DFT results

Task: estimate the SevenNet-l3i5 (machine-learned potential) result for YIn2AlN4 [Pm, No. 6].
Answer: volume 15 Å³ per atom

Q: What does r²SCAN give for Au2ZnSnTe4 [I-4, No. 82] (remark: without LO-TO splitting)?
A: The top optical phonon is 177 cm⁻¹.

Q: What does r²SCAN give for FrAu3S2 [P-3m1, No. 164] (keeping the FrAg3S2 lattice)?
A: The lowest optical phonon at the zone centre (negative if imaginary) is 32.02 cm⁻¹, the mean electronic relative permittivity is 5.252, the long-wavelength refractive index (mean over directions) is 2.292 and the birefringence (extraordinary less ordinary index) is -0.625.

Task: estimate the MACE-MPA-0 (machine-learned potential) result for MoAl4 [R-3m, No. 166].
Answer: elastic constant C44 37.57 GPa, Poisson's ratio (Hill average) 0.375, longitudinal speed of sound in a polycrystal 5.691 km/s, transverse speed of sound in a polycrystal 2.548 km/s and elastic Debye temperature 339.5 K

Q: What does mBEEF give for KCsLi2S2 [P4mm, No. 99]?
A: The volume is 25 Å³ per atom.

Task: estimate the MS2 result for BaRhAl4Si2 [P4/mmm, No. 123].
Answer: energy of formation -0.5 eV per atom

Q: What does r²SCAN give for Mg3HgTe4 [P-43m]?
A: The highest zone-centre vibration of the computed cell is 266.0 cm⁻¹ and the energy of mixing from HgTe and MgTe in the F-43m structure is 8.604 meV/atom.

Task: estimate the LAK result for CsScS2 [R-3m, No. 166].
Answer: calculated band gap 2.2 eV

Task: estimate the PBEsol result for KRbI2BrCl [P1, No. 1].
Answer: density 3.394 g/cm³, mean distance to the nearest neighbour 3.017 Å, lattice constant a 6.525 Å, lattice constant b 6.538 Å, lattice constant c 11.57 Å and mean distance from Rb to its 5 nearest neighbours 3.325 Å

Task: estimate the AM05 result for M-type LuTaO4 [C2/c] (remark: doubtful: it includes the strain energy of another functional's geometry).
Answer: energy of formation -3.3 eV per atom

Task: estimate the PBEsol result for Si4GeSn3 [R3m, No. 160] (-1% biaxial strain parallel to (0001)).
Answer: density of states within about 0.2 eV of the Fermi level 0.213 states/eV per atom, energy relative to the unstrained cell 2.073 meV/atom and mean in-plane stress, positive in tension -1.205 GPa

Q: What does HSE06 give for MgZrIrAl [F-43m]?
A: The calculated band gap is 1.5 eV.

Q: What does GFN1-xTB (tight binding) give for Nb4S3Se5 [P3m1, No. 156]?
A: The lowest optical phonon at the zone centre (negative if imaginary) is -40.09 cm⁻¹.

Q: What does AM05+SOC give for 1T-VSe2 [P-3m1] (+2% uniaxial strain along [0001])?
A: The density of states within about 0.2 eV of the Fermi level is 0.618 states/eV per atom, the largest spin moment on one atom is 0.630 μB and the largest orbital moment on one atom, in size is 0.006 μB.

Task: estimate the PBEsol result for BaCrNiAs2 [I-4m2, No. 119] (external pressure of 8 GPa).
Answer: volume 18 Å³ per atom

Task: estimate the PBEsol result for Ta2O5 [Cmmm] (at 3 GPa).
Answer: calculated band gap 2.1 eV
As measured, Ta2O5 (phase not stated) at ambient pressure has a band gap of 3.85 eV (crystalline).

Task: estimate the vdW-DF3-opt2 result for Sc2InAlN4 [R3m, No. 160].
Answer: calculated smallest direct gap 1.612 eV

Q: What does r²SCAN give for Li2PdO3 [C2/m]?
A: The volume is 9 Å³ per atom.

Q: What does r²SCAN+D3(BJ) give for calcium scandate (CaSc2O4) [Fd-3m, No. 227]?
A: The hole mass (harmonic mean over directions) is 1.556 m_e.

Q: What does GFN1-xTB (tight binding) give for VTi3C2N2 [P4/mmm, No. 123]?
A: The elastic constant C44 is 117.3 GPa, the Poisson's ratio (Hill average) is 0.290, the longitudinal speed of sound in a polycrystal is 8.502 km/s, the transverse speed of sound in a polycrystal is 4.622 km/s and the elastic Debye temperature is 741.2 K.

Q: What does LDA give for Ti2Nb4N3 [Cm, No. 8]?
A: The calculated band gap is 0.0 eV.

Q: What does r²SCAN give for Ni2Co3 [I4/mmm, No. 139]?
A: The lowest optical phonon at the zone centre (negative if imaginary) is 177.3 cm⁻¹.

Q: What does r²SCAN+D3(BJ) give for Na2AcYTe2S2 [P2/m] (remark: doubtful)?
A: The hole mass (harmonic mean over directions) is 0.580 m_e.

Task: estimate the MS0 result for KTlIn2F4 [Pm, No. 6].
Answer: energy of formation -1.9 eV per atom